Simulation summary

Formula	Symmetry	Case	observed	Functional	Result
MgCu2GeTe4	I-42m, #121	-	-	r2SCAN+rVV10	density 5.44 g/cm³; energy above competing phases 31 meV/atom; cohesive energy 3.33 eV/atom
mercuric selenide	C2/c, #15	-	HgSe (F-43m): cohesive energy = 1.82 eV per atom (298 K); HgSe (sphalerite, F-43m): density = 8.25 g/cm³	r2SCAN+rVV10	density 8.67 g/cm³; cohesive energy 1.94 eV/atom
Al16Hf7PO39N	P1	-	-	r2SCAN0	density 5.64 g/cm³
yttrium hexaboride	Pm-3m, #221	-	density = 3.72 g/cm³ (cubic, theoretical density)	r²SCAN	density 3.73 g/cm³; energy above competing phases 13 meV/atom; cohesive energy 6.36 eV/atom; states at Fermi level 0.11 per eV per atom
Ti16Hf8LiC16S12	R3m, #160	-	-	r²SCAN	density 6.39 g/cm³; energy above competing phases 89 meV/atom; cohesive energy 6.63 eV/atom; states at Fermi level 0.40 per eV per atom
ScBe3Zn3Mg2LiSe10	Pm, #6	-	-	r²SCAN	density 4.53 g/cm³; energy above competing phases 61 meV/atom; cohesive energy 3.64 eV/atom
P2S7	P-1, #2	-	-	r2SCAN+D4	density 2.19 g/cm³; energy above competing phases -8 meV/atom
Y3Nb6C4Te3	P4/mmm	no spin	-	r2SCAN+rVV10	density 6.92 g/cm³; cohesive energy 6.54 eV/atom; states at Fermi level 0.457 per eV per atom
SnCa2BaCsSb	P4/nmm, #129	-	-	r2SCAN+rVV10	density 4.05 g/cm³; energy above competing phases 13 meV/atom; cohesive energy 3.21 eV/atom
Zr2Sb2N	P-3m1, #164	-	-	r²SCAN	density 6.87 g/cm³; energy above competing phases 193 meV/atom; cohesive energy 5.22 eV/atom; states at Fermi level 0.39 per eV per atom
Cu2NiO4	C2/m	-	-	r²SCAN	density 5.82 g/cm³; energy above competing phases 85 meV/atom; cohesive energy 4.15 eV/atom; states at Fermi level 0.36 per eV per atom
zinc orthosilicate-II	-	-	Zn2SiO4 (willemite, R-3): density = 3.9 g/cm³	r²SCAN	density 4.67 g/cm³; energy above competing phases 16 meV/atom; cohesive energy 4.96 eV/atom
Sn3Na2O7	P-1, #2	-	-	r²SCAN	density 5.04 g/cm³; energy above competing phases 58 meV/atom; cohesive energy 4.49 eV/atom
Sn8Cu7Cs	P-3m1, #164	-	-	r2SCAN+rVV10	density 7.38 g/cm³; energy above competing phases 72 meV/atom; cohesive energy 3.61 eV/atom; states at Fermi level 0.34 per eV per atom
Ir8Ge7B	Pm	-	-	r²SCAN	density 14.01 g/cm³; energy above competing phases 52 meV/atom; cohesive energy 5.92 eV/atom; states at Fermi level 0.25 per eV per atom
Al3Ga35CdN39	R3, #146	-	-	r²SCAN	density 5.94 g/cm³; energy above competing phases 40 meV/atom; cohesive energy 4.49 eV/atom; states at Fermi level 0.15 per eV per atom
Sc4SbO16As3	P-4m2, #115	-	-	r²SCAN	density 4.55 g/cm³; energy above competing phases 72 meV/atom; cohesive energy 5.45 eV/atom
SnIn2AcBa4O10	P4/mmm, #123	-	-	r²SCAN	density 6.98 g/cm³; energy above competing phases 37 meV/atom; cohesive energy 5.21 eV/atom
AlPt5Si	P4/mmm, #123	-	-	PBEsol	density 16.41 g/cm³; states at Fermi level 0.45 per eV per atom
Nb4AgLa11O28	P1, #1	-	-	r²SCAN	density 6.24 g/cm³; energy above competing phases 27 meV/atom; cohesive energy 6.79 eV/atom
Ta3S4	P63/m, #176	-	-	r²SCAN	density 8.30 g/cm³; energy above competing phases 22 meV/atom; cohesive energy 6.24 eV/atom; states at Fermi level 0.44 per eV per atom
Ag8Ba3	Immm, #71	-	-	r²SCAN	density 6.93 g/cm³; energy above competing phases 21 meV/atom; cohesive energy 2.86 eV/atom; states at Fermi level 0.39 per eV per atom
K3Sc3PoSe5	Cm	-	-	r²SCAN	density 4.30 g/cm³; energy above competing phases 20 meV/atom; cohesive energy 4.21 eV/atom
Mg3WN4	Pm	-	-	r²SCAN	density 5.03 g/cm³; energy above competing phases 25 meV/atom; cohesive energy 5.08 eV/atom